Simulation summary

At the HSE06 hybrid DFT level, Rh5Co (P-3m1, trigonal) shows a net spin moment of 0.60 μB/atom.
At the SOGGA level, the (100) surface plane of CoAlGe (P4/nmm, tetragonal) (7.8 Å film) shows a net spin moment of 0.00 μB/atom.
At the HISS level, the (11-20) surface plane of Fe3Co2Ni (P3m1, trigonal) (7.3 Å film) (remark: not the ground state) shows a net spin moment of 2.30 μB/atom.
According to DFT (PBEsol), the (100) surface plane of FeCo5Ni2 (I4/mmm, tetragonal) (3.5 Å film) has a net spin moment of 1.66 μB/atom.
At the HISS level, the (100) surface of Mn2ZrWO8 (Cmmm) (9.7 Å film) (remark: not the ground state) shows a net spin moment of 0.67 μB/atom.
At the HISS level, DyAgPb (P63mc, hexagonal) shows a net spin moment of 1.68 μB/atom.
According to r2SCAN meta-GGA, the (11-20) surface of CoPt3Cu3 (R3m) (4.0 Å film) has a net spin moment of 0.51 μB/atom.
According to DFT (PBEsol), the (11-20) surface plane of CoNi4Cu3 (P3m1, trigonal) (4.9 Å film) has a net spin moment of 0.55 μB/atom.
At the DFT (PBEsol) level, the (100) surface of FeRhNi2 (I4/mmm) (3.6 Å film) shows a net spin moment of 1.35 μB/atom.
According to r2SCAN meta-GGA, Cu2AlFeS4 (I-4) has a net spin moment of 0.62 μB/atom.
At the r2SCAN meta-GGA level, Mn2Fe2Pd3Ni (F222) shows a net spin moment of 2.05 μB/atom.
According to WC, the (110) surface plane of B2 ScCo (13.0 Å film) has a net spin moment of 0.15 μB/atom.
At the DFT (PBEsol) level, a (10-10) slab of AuCu5 (about 12 Å thick ({11-20} on the underlying hexagonal axes), with Ni for the outermost Cu) shows a net spin moment of 0.05 μB/atom.
According to DFT-LDA, Fe5CoRh2 (I4/mmm, tetragonal) has a net spin moment of 2.16 μB/atom.
According to HSE06 hybrid DFT, a (100) slab of FePd2Cu (about 8 Å thick ({110} on the underlying tetragonal axes)) (remark: doubtful: the cells may be in different spin or electronic states, so their differences needn't come from the stated change) has a net spin moment of 0.98 μB/atom.
At the HSE06 hybrid DFT level, Co2Ni7 (P-31m, trigonal) shows a net spin moment of 1.09 μB/atom.